Simulation summary

LDA on r2SCAN+rVV10 geometries gives La in place of Zr at the 180° domain wall on (010) in polar orthorhombic (Pca21) ZrO2 (with the tetragonal pattern reversed and the polar layers in register, which is locally Pbca, charge -1, defect at (0, 0, 0) of the non-polar parent's cell, one defect per 54 Å² of wall) (remark: not checked against measurements; uncorrected for its images' field, which can attract the wall) a trapping energy of the defect at the domain wall, positive if attractive of 0.071 eV and a magnitude of the defect energy difference between the two domains of 0.000 eV.
r2SCAN+rVV10 gives the reaction Si-CH3 + CH3OH → Si-OCH3 + CH4 of one molecule with one Si-CH3 bond in amorphous hydrogenated silicon carbonitride (a-SiCN:H) containing 39 at.% hydrogen (Si36N22C28H54 model) (attack on Si bonded to 3 N and 1 C, cleaving one typical 1.86 Å bond to C that carries 3 H and 1 Si, at 109°, 112° and 113° to that bond) (remark: the glass is a bond-switching model) a ZPE(pre-reaction complex) − ZPE(free molecule) − ZPE(empty glass) of 0.03 eV, a transition-state ΔZPE with respect to the free molecule and the bare glass of -0.07 eV and a zero-point vibrational energy correction to ΔE_rxn (from the separated molecule and glass, by-product taken out to the gas phase) of -0.03 eV.
LAK on r2SCAN geometries predicts that an H atom (neighbours Zn at 1.69 Å (which has 4 O), In at 1.94 Å (5 O); nearest O at 2.39 and 2.48 Å) at an O vacancy holding one H (charge 0; as H on metal; the missing O was bonded to 1 In, 1 Ga and 1 Zn; nearest metals Zn at 1.7 Å, In at 2.1 Å, Ga at 2.5 Å, Zn at 3.2 Å and Zn at 3.5 Å) in a-InGaZnO4 cooled at a rate of 270 × 10¹² K/s (remark: a learned potential made the glass; this form is never the stable one in HSE06) has a s-like net spin within the atom's PAW radius of 0.002 electrons.
r2SCAN on HSE06 geometries predicts that the aluminum-boron pair (Al_Si–B_Si) in α-quartz silicon(IV) oxide (charge -1, spin 1/2, about C1 symmetry, nucleus: Si with 4 O at 1.59 to 1.63 Å, 3.24 Å from the atom with the most spin) (remark: HSE06, which gave the structure, may spread the hole too far) has a spin-up minus spin-down electron count in the atom's Voronoi cell of -0.001 electrons.